Simulation summary

Within ωB97M-V/SMD//B3LYP-D4, the fourth intermediate in the aqueous cleavage of the Si-N bond of Si(NH2)3-NHSiH3 (a cluster model of silicon nitride) by HF with H3O⁺ (3 further explicit waters, etchant at 1 mol/L, its parts already together, associative path; at this point: adduct) is found to have a Si-N Wiberg bond order (bond to the leaving group) of 0.51, an intrinsic atomic orbital charge on the central Si of 1.78 e and an intrinsic atomic orbital charge on the leaving N of -0.96 e. Within ωB97M-V/SMD//B3LYP-D4, the second intermediate in the aqueous cleavage of the Si-N bond of Si(OH)2-NH in the ring Si(OH)2NH(SiH2NH)3 (a cluster model of silicon nitride) by HF2⁻ (3 further explicit waters, etchant at 1 mol/L, associative path; at this point: adduct) is found to have a Si-N Wiberg bond order (bond to the leaving group) of 0.79, an intrinsic atomic orbital charge on the central Si of 1.85 e, an intrinsic atomic orbital charge on the leaving N of -1.18 e and a Si-F Wiberg bond order (new bond) of 0.47. the second transition state in the aqueous cleavage of the Si-N bond of Si(NH2)2F-NHSiH3 (a cluster model of silicon nitride) by H3PO4 with H3O⁺ (3 further explicit waters, etchant at 1 mol/L, its parts already together, associative path; at this point: 3 H transfers) was studied in ωB97M-V/SMD//B3LYP-D4, where its Si-N Wiberg bond order (bond to the leaving group) equals 0.77, its intrinsic atomic orbital charge on the central Si equals 1.81 e and its intrinsic atomic orbital charge on the leaving N equals -1.16 e. the third transition state in the aqueous cleavage of the Si-N bond of Si(NHSiH3)2F-NHSiH3 (a cluster model of silicon nitride) by HF with H3O⁺ (3 further explicit waters, etchant at 1 mol/L, its parts already together, associative path; at this point: Si-O forms) was studied in ωB97M-V/SMD//B3LYP-D4, where its Si-N Wiberg bond order (bond to the leaving group) equals 0.77, its intrinsic atomic orbital charge on the central Si equals 1.87 e, its intrinsic atomic orbital charge on the leaving N equals -1.19 e and its Si-O Wiberg bond order (forming bond) equals 0.08.